Formula	Symmetry	System	Functional	Remark	Result
LaFeSb2	P4/nmm	-	r2SCAN+rVV10	not the ground state; doubtful	average DOS within approximately ±0.2 eV of the Fermi level 0.662 states/eV per atom
PtNiCuAl3	P3m1	uniaxially strained by -2.4% along [1-100]	DFT (PBEsol)	-	average DOS within approximately ±0.2 eV of the Fermi level 0.257 states/eV per atom; isotropically averaged Drude plasma energy 6.080 eV; ρ0λ averaged over transport directions 11.53 10⁻¹⁶ Ω m²; σ (uniaxial, tension positive) -4.168 GPa